Calculated properties

| Crystal | Symmetry | Theory | Result |
|---|---|---|---|
| Ra2Cd(PO4)(P2O7) | Imm2 | r²SCAN shifted to the HSE06 gap | calculated offset of the absorption onset above the band gap 0.03 eV; direct absorption onset at α = 10 μm⁻¹ 2.00 eV; α at 589 nm (direct transitions only) 4.3 per μm; limiting efficiency of a 0.5-micrometre-thick solar cell based on the direct absorption spectrum 21.4 % |
| Ca₂Sr₂Sb₂O | I4/mmm | r²SCAN+rVV10 | electron band mass 0.23 m_0 |
| NpCe₂K₃Se₆ | C2/m | r²SCAN+rVV10 | opposite-spin valence band edge below the VBM 1.66 eV; conduction band edge splitting ΔEc between spin channels 0.28 eV |
| Pt₅Sc₄Y | P4/mmm | r2SCAN | PDOS(EF) of yttrium 4d orbitals per eV per atom of Y 0.45; PDOS(EF) of scandium 3d orbitals per eV per atom of Sc 0.44; PDOS(EF) of platinum 5d orbitals per eV per atom of Pt 0.18 |
| Li8ZrO6 | R-3 | r²SCAN + spin-orbit coupling | spin-orbit-induced spin splitting in the valence band 0.00 meV; valence-band spin-splitting strength αv 0.00 eV Å; spin splitting ΔCB 0.00 meV; spin-splitting coefficient αCB 0.00 eV Å |
| ZnPt₄Ca₂Si₃ | P-4m2 | r2SCAN | interband contribution to ε2 at 0.5 eV 90; interband contribution to ε2 at 0.75 eV 54; interband contribution to ε2 at 1 eV 35; interband contribution to ε2 at 1.25 eV 23; interband contribution to ε2 at 1.5 eV 18; interband contribution to ε2 at 2 eV 12 |
| In₂Ni₄ZrSc | P-6m2 | r2SCAN | mean ε2 over 800–2500 nm (interband only, no Drude term) 28 |
| Y5Ru4Si14 | P21/c | r2SCAN | intraband plasma frequency 1.69 eV; rms electron group velocity at EF 2.40 ×10⁵ m/s; ρ·λ 47.1 ×10⁻¹⁶ Ω m²; minimum plasma energy ħω_p 1.36 eV; largest principal plasma frequency 2.17 eV; figure of merit ρλ along the optimal transport axis 34.7 ×10⁻¹⁶ Ω m² |